Relaxed structures from a DFT study of RuCp2 adsorbed on Cu(100), with half a layer of Cl in fourfold hollows (c(2×2))

They can include metastable forms and reference structures, such as a clean host or a free molecule. Learned potentials proposed many of the starting structures, and made any amorphous part.

A slab (C10Cl8Cu64H10Ru), relaxed in r2SCAN+rVV10 with the first 32 atoms held:
93
Lattice="10.07 0 0 0 10.07 0 0 0 28" pbc="T T F"
Cu 1.259 1.259 5
Cu 3.776 1.259 5
Cu 6.294 1.259 5
Cu 8.811 1.259 5
Cu 1.259 3.776 5
Cu 3.776 3.776 5
Cu 6.294 3.776 5
Cu 8.811 3.776 5
Cu 1.259 6.294 5
Cu 3.776 6.294 5
Cu 6.294 6.294 5
Cu 8.811 6.294 5
Cu 1.259 8.811 5
Cu 3.776 8.811 5
Cu 6.294 8.811 5
Cu 8.811 8.811 5
Cu 0 0 6.78
Cu 2.518 0 6.78
Cu 5.035 0 6.78
Cu 7.553 0 6.78
Cu 0 2.518 6.78
Cu 2.518 2.518 6.78
Cu 5.035 2.518 6.78
Cu 7.553 2.518 6.78
Cu 0 5.035 6.78
Cu 2.518 5.035 6.78
Cu 5.035 5.035 6.78
Cu 7.553 5.035 6.78
Cu 0 7.553 6.78
Cu 2.518 7.553 6.78
Cu 5.035 7.553 6.78
Cu 7.553 7.553 6.78
Cu 1.259 1.259 8.583
Cu 3.776 1.26 8.568
Cu 6.294 1.259 8.583
Cu 8.811 1.259 8.569
Cu 1.26 3.776 8.568
Cu 3.777 3.777 8.584
Cu 6.293 3.777 8.571
Cu 8.811 3.776 8.583
Cu 1.259 6.294 8.583
Cu 3.777 6.294 8.571
Cu 6.293 6.293 8.584
Cu 8.811 6.294 8.568
Cu 1.259 8.812 8.569
Cu 3.776 8.811 8.583
Cu 6.294 8.811 8.568
Cu 8.811 8.812 8.583
Cu 0 0 10.367
Cu 2.516 0.001 10.364
Cu 5.035 0.001 10.362
Cu 7.554 0 10.365
Cu 0.001 2.517 10.364
Cu 2.518 2.518 10.365
Cu 5.037 2.519 10.366
Cu 7.552 2.518 10.367
Cu 0 5.035 10.362
Cu 2.519 5.037 10.366
Cu 5.035 5.035 10.372
Cu 7.551 5.034 10.365
Cu -0.001 7.554 10.364
Cu 2.518 7.552 10.367
Cu 5.034 7.552 10.365
Cu 7.552 7.553 10.365
Cl 6.293 1.244 12.025
Cl 1.257 1.258 12.024
Cl 3.762 3.763 12.028
Cl 8.827 3.776 12.023
Cl 1.241 6.295 12.023
Cl 6.307 6.309 12.026
Cl 3.775 8.828 12.023
Cl 8.812 8.813 12.025
H 6.318 3.758 13.465
H 3.74 6.322 13.461
C 6.33 3.774 14.542
C 3.755 6.339 14.538
H 7.876 5.325 15.002
H 5.305 7.889 14.99
H 4.793 2.238 15.077
H 2.223 4.802 15.082
C 5.519 2.969 15.398
C 7.154 4.606 15.358
C 2.953 5.531 15.399
C 4.587 7.168 15.35
Ru 5.058 5.074 15.746
C 5.842 3.305 16.749
C 6.853 4.316 16.724
C 3.289 5.86 16.748
C 4.298 6.872 16.718
H 5.402 2.871 17.633
H 7.309 4.778 17.586
H 2.855 5.423 17.634
H 4.761 7.331 17.578

A slab (C10Cl8Cu64H10Ru), relaxed in r2SCAN+rVV10 with the first 32 atoms held:
93
Lattice="10.07 0 0 0 10.07 0 0 0 28" pbc="T T F"
Cu 1.259 1.259 5
Cu 3.776 1.259 5
Cu 6.294 1.259 5
Cu 8.811 1.259 5
Cu 1.259 3.776 5
Cu 3.776 3.776 5
Cu 6.294 3.776 5
Cu 8.811 3.776 5
Cu 1.259 6.294 5
Cu 3.776 6.294 5
Cu 6.294 6.294 5
Cu 8.811 6.294 5
Cu 1.259 8.811 5
Cu 3.776 8.811 5
Cu 6.294 8.811 5
Cu 8.811 8.811 5
Cu 0 0 6.78
Cu 2.518 0 6.78
Cu 5.035 0 6.78
Cu 7.553 0 6.78
Cu 0 2.518 6.78
Cu 2.518 2.518 6.78
Cu 5.035 2.518 6.78
Cu 7.553 2.518 6.78
Cu 0 5.035 6.78
Cu 2.518 5.035 6.78
Cu 5.035 5.035 6.78
Cu 7.553 5.035 6.78
Cu 0 7.553 6.78
Cu 2.518 7.553 6.78
Cu 5.035 7.553 6.78
Cu 7.553 7.553 6.78
Cu 1.259 1.259 8.583
Cu 3.777 1.258 8.569
Cu 6.294 1.259 8.584
Cu 8.811 1.26 8.569
Cu 1.258 3.777 8.569
Cu 3.776 3.776 8.582
Cu 6.294 3.776 8.568
Cu 8.812 3.776 8.584
Cu 1.259 6.294 8.584
Cu 3.776 6.295 8.57
Cu 6.293 6.295 8.582
Cu 8.812 6.294 8.568
Cu 1.26 8.811 8.569
Cu 3.777 8.811 8.585
Cu 6.293 8.812 8.57
Cu 8.812 8.812 8.582
Cu 0.001 0.002 10.363
Cu 2.518 -0.001 10.367
Cu 5.037 -0.001 10.368
Cu 7.552 0.001 10.366
Cu 0 2.518 10.368
Cu 2.516 2.517 10.363
Cu 5.036 2.517 10.363
Cu 7.554 2.518 10.366
Cu -0.001 5.034 10.366
Cu 2.517 5.036 10.366
Cu 5.034 5.036 10.363
Cu 7.553 5.035 10.364
Cu 0.001 7.552 10.363
Cu 2.519 7.551 10.368
Cu 5.035 7.553 10.369
Cu 7.552 7.554 10.363
Cl 1.259 1.259 12.023
Cl 6.295 1.269 12.029
Cl 3.775 3.761 12.019
Cl 8.811 3.777 12.028
Cl 1.249 6.293 12.03
Cl 6.305 6.283 12.02
Cl 3.769 8.819 12.034
Cl 8.827 8.813 12.019
H 3.71 6.307 13.575
H 6.28 8.878 13.573
H 5.471 4.55 14.615
C 3.887 6.132 14.624
H 8.039 7.12 14.615
C 6.455 8.702 14.622
C 4.82 5.203 15.176
C 7.385 7.77 15.175
H 5.029 0.051 15.604
H 2.468 7.556 15.607
C 3.229 6.797 15.702
C 5.79 9.361 15.7
Ru 5.367 7.222 15.799
C 4.739 5.293 16.599
C 7.295 7.852 16.599
C 3.756 6.278 16.925
C 6.309 8.835 16.923
H 5.319 4.718 17.304
H 7.871 7.274 17.304
H 3.462 6.577 17.919
H 6.01 9.129 17.917

A slab (C10Cl8Cu64H10Ru), relaxed in r2SCAN+rVV10 with the first 32 atoms held:
93
Lattice="10.07 0 0 0 10.07 0 0 0 28" pbc="T T F"
Cu 1.259 1.259 5
Cu 3.776 1.259 5
Cu 6.294 1.259 5
Cu 8.811 1.259 5
Cu 1.259 3.776 5
Cu 3.776 3.776 5
Cu 6.294 3.776 5
Cu 8.811 3.776 5
Cu 1.259 6.294 5
Cu 3.776 6.294 5
Cu 6.294 6.294 5
Cu 8.811 6.294 5
Cu 1.259 8.811 5
Cu 3.776 8.811 5
Cu 6.294 8.811 5
Cu 8.811 8.811 5
Cu 0 0 6.78
Cu 2.518 0 6.78
Cu 5.035 0 6.78
Cu 7.553 0 6.78
Cu 0 2.518 6.78
Cu 2.518 2.518 6.78
Cu 5.035 2.518 6.78
Cu 7.553 2.518 6.78
Cu 0 5.035 6.78
Cu 2.518 5.035 6.78
Cu 5.035 5.035 6.78
Cu 7.553 5.035 6.78
Cu 0 7.553 6.78
Cu 2.518 7.553 6.78
Cu 5.035 7.553 6.78
Cu 7.553 7.553 6.78
Cu 1.259 1.258 8.581
Cu 3.777 1.258 8.569
Cu 6.294 1.259 8.586
Cu 8.81 1.26 8.569
Cu 1.258 3.777 8.568
Cu 3.777 3.776 8.581
Cu 6.295 3.776 8.57
Cu 8.811 3.777 8.585
Cu 1.259 6.294 8.584
Cu 3.776 6.295 8.568
Cu 6.295 6.294 8.581
Cu 8.813 6.294 8.569
Cu 1.259 8.81 8.569
Cu 3.776 8.812 8.584
Cu 6.294 8.814 8.569
Cu 8.811 8.812 8.583
Cu 2.518 -0.001 10.364
Cu 5.034 0.002 10.368
Cu 7.552 0.002 10.369
Cu -0.001 2.518 10.364
Cu 2.517 2.516 10.36
Cu 5.036 2.518 10.367
Cu 7.551 2.519 10.369
Cu 0.001 5.036 10.367
Cu 2.517 5.035 10.363
Cu 5.036 5.035 10.361
Cu 7.553 5.035 10.365
Cu 0.001 7.552 10.368
Cu 2.517 7.552 10.367
Cu 5.035 7.554 10.363
Cu 7.554 7.555 10.361
Cu -0.001 10.069 10.362
Cl 1.245 1.252 12.016
Cl 6.297 1.258 12.036
Cl 3.765 3.784 12.014
Cl 8.819 3.777 12.033
Cl 1.261 6.293 12.03
Cl 6.299 6.31 12.014
Cl 3.776 8.803 12.031
Cl 8.812 8.812 12.022
H 3.799 1.202 13.663
H 6.343 3.799 13.67
H 4.461 5.589 14.41
H 1.936 2.983 14.463
C 3.55 1.445 14.684
C 6.074 4.057 14.683
C 2.565 2.388 15.108
C 5.077 5.003 15.075
C 4.155 0.881 15.848
Ru 4.523 3.031 15.823
H 4.937 0.137 15.857
H 7.434 2.762 15.901
C 6.652 3.505 15.866
C 2.56 2.407 16.537
C 5.04 5.037 16.502
C 3.543 1.476 16.994
C 6.012 4.111 16.992
H 4.391 5.654 17.104
H 1.923 3.016 17.159
H 3.78 1.259 18.025
H 6.224 3.906 18.03

A slab (C10Cl8Cu64H10Ru), relaxed in r2SCAN+rVV10 with the first 32 atoms held:
93
Lattice="10.07 0 0 0 10.07 0 0 0 28" pbc="T T F"
Cu 1.259 1.259 5
Cu 3.776 1.259 5
Cu 6.294 1.259 5
Cu 8.811 1.259 5
Cu 1.259 3.776 5
Cu 3.776 3.776 5
Cu 6.294 3.776 5
Cu 8.811 3.776 5
Cu 1.259 6.294 5
Cu 3.776 6.294 5
Cu 6.294 6.294 5
Cu 8.811 6.294 5
Cu 1.259 8.811 5
Cu 3.776 8.811 5
Cu 6.294 8.811 5
Cu 8.811 8.811 5
Cu 0 0 6.78
Cu 2.518 0 6.78
Cu 5.035 0 6.78
Cu 7.553 0 6.78
Cu 0 2.518 6.78
Cu 2.518 2.518 6.78
Cu 5.035 2.518 6.78
Cu 7.553 2.518 6.78
Cu 0 5.035 6.78
Cu 2.518 5.035 6.78
Cu 5.035 5.035 6.78
Cu 7.553 5.035 6.78
Cu 0 7.553 6.78
Cu 2.518 7.553 6.78
Cu 5.035 7.553 6.78
Cu 7.553 7.553 6.78
Cu 1.258 1.258 8.582
Cu 3.777 1.259 8.568
Cu 6.294 1.259 8.583
Cu 8.811 1.258 8.57
Cu 1.259 3.777 8.568
Cu 3.777 3.777 8.584
Cu 6.294 3.777 8.569
Cu 8.811 3.777 8.582
Cu 1.259 6.295 8.583
Cu 3.776 6.294 8.569
Cu 6.294 6.294 8.583
Cu 8.812 6.295 8.568
Cu 1.258 8.812 8.57
Cu 3.776 8.811 8.582
Cu 6.295 8.812 8.568
Cu 8.812 8.812 8.585
Cu 0 0 10.37
Cu 5.036 0.001 10.362
Cu 7.554 0.002 10.367
Cu 2.518 2.518 10.363
Cu 5.035 2.519 10.365
Cu 7.553 2.518 10.366
Cu 10.069 2.517 10.363
Cu 0 5.036 10.361
Cu 2.519 5.035 10.365
Cu 5.035 5.035 10.367
Cu 7.551 5.037 10.363
Cu 0.001 7.555 10.367
Cu 2.517 7.553 10.366
Cu 5.036 7.551 10.363
Cu 7.553 7.554 10.366
Cu 2.517 10.069 10.363
Cl 1.273 1.273 12.02
Cl 6.28 1.26 12.027
Cl 3.777 3.777 12.026
Cl 8.81 3.795 12.018
Cl 1.259 6.28 12.025
Cl 6.294 6.294 12.024
Cl 3.793 8.81 12.019
Cl 8.798 8.803 12.031
H 8.751 1.276 13.492
H 1.246 8.764 13.474
C 1.338 8.852 14.544
C 8.87 1.385 14.557
H 0.414 2.926 14.73
H 2.947 0.32 14.784
C 9.789 2.257 15.215
C 2.238 9.715 15.239
H 9.882 7.398 15.294
H 7.369 10.01 15.371
C 0.576 8.129 15.51
C 8.138 0.674 15.555
Ru 0.188 0.193 15.746
C 9.626 2.086 16.623
C 2.033 9.525 16.64
C 8.605 1.107 16.834
C 1.006 8.545 16.808
H 0.105 2.605 17.393
H 2.561 10.032 17.433
H 0.623 8.182 17.749
H 8.25 0.758 17.791

A slab (C10Cl8Cu64H10Ru), relaxed in rev-vdW-DF2 with the first 32 atoms held:
93
Lattice="10.204 0 0 0 10.204 0 0 0 28.3724" pbc="T T F"
Cu 1.276 1.276 5.066
Cu 3.826 1.276 5.066
Cu 6.378 1.276 5.066
Cu 8.928 1.276 5.066
Cu 1.276 3.826 5.066
Cu 3.826 3.826 5.066
Cu 6.378 3.826 5.066
Cu 8.928 3.826 5.066
Cu 1.276 6.378 5.066
Cu 3.826 6.378 5.066
Cu 6.378 6.378 5.066
Cu 8.928 6.378 5.066
Cu 1.276 8.928 5.066
Cu 3.826 8.928 5.066
Cu 6.378 8.928 5.066
Cu 8.928 8.928 5.066
Cu 0 0 6.87
Cu 2.551 0 6.87
Cu 5.102 0 6.87
Cu 7.653 0 6.87
Cu 0 2.551 6.87
Cu 2.551 2.551 6.87
Cu 5.102 2.551 6.87
Cu 7.653 2.551 6.87
Cu 0 5.102 6.87
Cu 2.551 5.102 6.87
Cu 5.102 5.102 6.87
Cu 7.653 5.102 6.87
Cu 0 7.653 6.87
Cu 2.551 7.653 6.87
Cu 5.102 7.653 6.87
Cu 7.653 7.653 6.87
Cu 1.276 1.276 8.693
Cu 3.827 1.276 8.679
Cu 6.378 1.276 8.693
Cu 8.929 1.276 8.68
Cu 1.276 3.827 8.679
Cu 3.827 3.827 8.694
Cu 6.378 3.827 8.681
Cu 8.929 3.826 8.693
Cu 1.276 6.378 8.693
Cu 3.827 6.378 8.681
Cu 6.378 6.378 8.693
Cu 8.929 6.378 8.679
Cu 1.276 8.929 8.68
Cu 3.827 8.929 8.693
Cu 6.378 8.929 8.679
Cu 8.929 8.929 8.694
Cu 0.001 0 10.495
Cu 2.55 0.001 10.493
Cu 5.102 0 10.491
Cu 7.655 0 10.492
Cu 0.001 2.55 10.493
Cu 2.551 2.551 10.492
Cu 5.104 2.552 10.492
Cu 7.653 2.552 10.494
Cu 0.001 5.102 10.491
Cu 2.553 5.104 10.492
Cu 5.103 5.102 10.496
Cu 7.653 5.101 10.492
Cu 0 7.655 10.493
Cu 2.552 7.653 10.494
Cu 5.101 7.652 10.492
Cu 7.654 7.653 10.492
Cl 1.276 1.276 12.17
Cl 6.378 1.261 12.169
Cl 3.814 3.813 12.171
Cl 8.944 3.828 12.17
Cl 1.262 6.377 12.169
Cl 6.392 6.391 12.172
Cl 3.828 8.943 12.17
Cl 8.93 8.929 12.17
H 6.408 3.82 13.674
H 3.824 6.4 13.678
C 6.389 3.804 14.759
C 3.81 6.38 14.763
H 4.832 2.244 15.207
H 2.253 4.821 15.212
H 7.932 5.346 15.307
H 5.352 7.923 15.31
C 5.554 2.971 15.572
C 7.194 4.613 15.624
C 2.98 5.543 15.576
C 4.62 7.184 15.628
Ru 5.081 5.072 15.974
C 5.842 3.266 16.945
C 3.277 5.829 16.95
C 6.856 4.281 16.978
C 4.29 6.844 16.982
H 5.378 2.799 17.81
H 2.812 5.363 17.814
H 7.294 4.717 17.872
H 4.728 7.282 17.875

A slab (C10Cl8Cu64H10Ru), relaxed in vdW-DF2 with the first 32 atoms held:
93
Lattice="10.6168 0 0 0 10.6168 0 0 0 29.5204" pbc="T T F"
Cu 1.327 1.327 5.272
Cu 3.981 1.327 5.272
Cu 6.636 1.327 5.272
Cu 9.289 1.327 5.272
Cu 1.327 3.981 5.272
Cu 3.981 3.981 5.272
Cu 6.636 3.981 5.272
Cu 9.289 3.981 5.272
Cu 1.327 6.636 5.272
Cu 3.981 6.636 5.272
Cu 6.636 6.636 5.272
Cu 9.289 6.636 5.272
Cu 1.327 9.289 5.272
Cu 3.981 9.289 5.272
Cu 6.636 9.289 5.272
Cu 9.289 9.289 5.272
Cu 0 0 7.148
Cu 2.655 0 7.148
Cu 5.308 0 7.148
Cu 7.963 0 7.148
Cu 0 2.655 7.148
Cu 2.655 2.655 7.148
Cu 5.308 2.655 7.148
Cu 7.963 2.655 7.148
Cu 0 5.308 7.148
Cu 2.655 5.308 7.148
Cu 5.308 5.308 7.148
Cu 7.963 5.308 7.148
Cu 0 7.963 7.148
Cu 2.655 7.963 7.148
Cu 5.308 7.963 7.148
Cu 7.963 7.963 7.148
Cu 1.328 1.308 9.041
Cu 3.982 1.349 9.042
Cu 6.636 1.307 9.042
Cu 9.29 1.348 9.042
Cu 1.328 4.001 9.04
Cu 3.982 3.958 9.04
Cu 6.637 4 9.04
Cu 9.291 3.959 9.04
Cu 1.328 6.614 9.038
Cu 6.638 6.615 9.037
Cu 3.981 6.657 9.037
Cu 9.293 6.658 9.038
Cu 1.328 9.313 9.04
Cu 3.982 9.272 9.039
Cu 6.638 9.315 9.039
Cu 9.292 9.271 9.04
Cu 0.045 0 10.899
Cu 7.924 0.001 10.901
Cu 2.696 2.653 10.901
Cu 5.27 2.655 10.901
Cu 8.005 2.655 10.899
Cu 10.575 2.653 10.899
Cu 0.045 5.308 10.892
Cu 2.616 5.309 10.894
Cu 5.35 5.309 10.887
Cu 7.925 5.309 10.889
Cu 2.695 7.962 10.889
Cu 5.271 7.96 10.885
Cu 8.005 7.962 10.889
Cu 10.578 7.963 10.896
Cu 2.614 10.614 10.897
Cu 5.35 10.616 10.898
Cl 9.3 0.013 12.788
Cl 3.979 0.058 12.792
Cl 6.642 2.65 12.796
Cl 1.323 2.692 12.788
Cl 3.988 5.299 12.79
Cl 9.294 5.346 12.785
Cl 1.333 7.971 12.789
Cl 6.638 8.025 12.785
H 6.682 5.285 14.277
H 3.979 8.009 14.272
C 6.736 5.346 15.349
C 3.963 7.988 15.347
H 8.216 6.995 15.682
H 2.499 6.354 15.796
H 5.41 9.609 15.895
H 5.311 3.749 16.01
C 7.548 6.258 16.1
C 3.18 7.106 16.16
C 4.727 8.837 16.213
C 6.004 4.532 16.274
Ru 5.372 6.691 16.57
C 7.319 6.008 17.495
C 3.458 7.409 17.536
C 6.364 4.94 17.603
C 4.416 8.48 17.569
H 7.791 6.522 18.317
H 3.018 6.927 18.394
H 5.992 4.513 18.521
H 4.82 8.942 18.455

A slab (Cl8Cu64), relaxed in vdW-DF2 with the first 32 atoms held:
72
Lattice="10.6168 0 0 0 10.6168 0 0 0 29.5204" pbc="T T F"
Cu 1.327 1.327 5.272
Cu 3.981 1.327 5.272
Cu 6.636 1.327 5.272
Cu 9.289 1.327 5.272
Cu 1.327 3.981 5.272
Cu 3.981 3.981 5.272
Cu 6.636 3.981 5.272
Cu 9.289 3.981 5.272
Cu 1.327 6.636 5.272
Cu 3.981 6.636 5.272
Cu 6.636 6.636 5.272
Cu 9.289 6.636 5.272
Cu 1.327 9.289 5.272
Cu 3.981 9.289 5.272
Cu 6.636 9.289 5.272
Cu 9.289 9.289 5.272
Cu 0 0 7.148
Cu 2.655 0 7.148
Cu 5.308 0 7.148
Cu 7.963 0 7.148
Cu 0 2.655 7.148
Cu 2.655 2.655 7.148
Cu 5.308 2.655 7.148
Cu 7.963 2.655 7.148
Cu 0 5.308 7.148
Cu 2.655 5.308 7.148
Cu 5.308 5.308 7.148
Cu 7.963 5.308 7.148
Cu 0 7.963 7.148
Cu 2.655 7.963 7.148
Cu 5.308 7.963 7.148
Cu 7.963 7.963 7.148
Cu 1.328 1.305 9.039
Cu 3.982 1.346 9.039
Cu 6.636 1.305 9.039
Cu 9.29 1.346 9.039
Cu 1.328 4 9.039
Cu 3.982 3.96 9.04
Cu 6.636 4 9.039
Cu 9.29 3.96 9.04
Cu 1.327 6.614 9.039
Cu 6.636 6.614 9.039
Cu 3.982 6.655 9.039
Cu 9.29 6.655 9.039
Cu 1.328 9.309 9.039
Cu 3.982 9.268 9.04
Cu 6.636 9.309 9.039
Cu 9.29 9.268 9.04
Cu 0.044 0 10.897
Cu 2.611 0 10.897
Cu 5.353 0 10.897
Cu 7.919 0 10.897
Cu 2.699 2.654 10.897
Cu 5.265 2.654 10.897
Cu 8.007 2.654 10.897
Cu 10.574 2.654 10.897
Cu 0.045 5.309 10.897
Cu 2.611 5.309 10.897
Cu 5.353 5.309 10.897
Cu 7.919 5.309 10.897
Cu 2.699 7.963 10.897
Cu 5.265 7.963 10.897
Cu 8.007 7.963 10.897
Cu 10.573 7.963 10.897
Cl 1.329 2.587 12.767
Cl 6.636 2.59 12.767
Cl 3.981 5.244 12.767
Cl 9.291 5.241 12.767
Cl 1.327 7.898 12.767
Cl 6.637 7.895 12.767
Cl 3.983 10.55 12.767
Cl 9.29 10.553 12.767
